| formula | space group | theory | formation energy [eV/atom] |
|---|---|---|---|
| NaNi₂MnO₆ | C2 | DFT-r2SCAN | -1.49 |